Calculated properties

| Formula | Space group | Case | lab value | Method | Remark | Result |
|---|---|---|---|---|---|---|
| Cu2ZnPbS4 | Pmn21, no. 31 | - | - | PET-OMAD-S (machine-learned potential) | without LO-TO splitting | highest Γ-point phonon frequency 316 cm^-1 |
| BaRbFe4As4 | Cmmm, no. 65 | - | - | SevenNet-l3i5 (machine-learned potential) | - | atomic volume 20 Å3/atom |
| Ca3InFeO6 | R-3c | - | - | PBE+U | - | unit cell dimension a 9.382 Å; length of lattice vector c 11.08 Å |
| Sb2S3 | C2/m, no. 12 | - | Sb2S3 (Pnma): smallest direct gap 1.72 eV (single crystal, optical absorption) | PBE+D3(BJ) | - | computed lowest direct band-gap energy E_dir 0.860 eV |
| W2TiMoSe8 | Pmm2, no. 25 | -1% biaxial strain in the (010) plane | - | GFN1-xTB (tight binding) | doubtful: the cell isn't fully relaxed | atomic volume 18 Å3/atom |
| Ru2Co2Cu3Al7 | P4mm, no. 99 | +1.6% biaxial strain in the (001) plane | - | DFT (PBE) | - | unit cell dimension a 3.015 Å; length of lattice vector c 20.18 Å; density ρ 6.331 g/cm3; mean nearest-neighbour (NN) spacing 2.547 Å; minimum first-shell distance around Ru 2.523 Å; longest Ru bond length in the first coordination shell 3.015 Å |
| BiSe | P21/c, no. 14 | - | BiSe (P-3m1): formation enthalpy -48.1 kJ/mol (298.15 K, direct synthesis calorimetry) | PBE+D4 | doubtful: it includes the strain energy of another functional's geometry | enthalpy of formation -0.2 eV atom⁻¹ |
| LiMg6MnO8 | P4/mmm, no. 123 | -1% biaxial strain in the (100) plane | - | DFT (PBEsol) | doubtful: the average over energy may be far from the value at the Fermi level itself, and can even change the other way | spin polarization near EF 41.38 % |
| Hf2CdP2 | P4mm, no. 99 | at 10 GPa | - | PET-OMat-S (machine-learned potential) | - | atomic volume 22 Å3/atom |
| WReTe4 | P-6m2, no. 187 | at 0.5 GPa | - | DFT-LDA | - | computed bandgap energy 0.0 eV |
| VAu4 | I4/m, no. 87 | - | - | DFT (PBE) | - | atomic volume 17 Å3/atom |
| HfZrGe2O8 | C222 | - | - | DFT (PBEsol) | - | density ρ 6.105 g/cm3; mean nearest-neighbour (NN) spacing 1.928 Å; unit cell dimension a 5.388 Å; lattice parameter b 10.17 Å; length of lattice vector c 5.388 Å; average distance from the Ge site to its 6 nearest neighbors 1.925 Å |